Simulation summary

K2BaPa2O7 [I4/mmm]; r²SCAN; energy above hull (E_hull): 0.0 meV/atom; energy of cohesion: 6.33 eV per atom; ρ_calc: 6.02 g cm⁻³; DFT+SOC formation energy: -3.311 eV per atom
Na2BiPuO6 [R3]; r2SCAN shifted to the HSE06 gap; RI (long-wavelength limit): 2.60; ε∞: 6.76; refractive index n (λ = 589 nm): 3.30; optical anisotropy Δn in the long-wavelength limit: 0.045; birefringence at 589 nm: 0.495; optical absorption edge at 1 μm⁻¹ (direct transitions only): 1.83 eV
InBi5 [Cmmm]; r2SCAN+rVV10; abs. cross section per particle volume (small sphere in water, 400–700 nm): 8.4 μm²/μm³; abs. cross section per particle volume (small sphere in water, 700–1350 nm): 1.9 μm²/μm³
Sr3CrN4 [Pbca]; r²SCAN; elastic constant C44: 20.4 GPa; elastic constant C55: 46.4 GPa; elastic constant C66: 35.2 GPa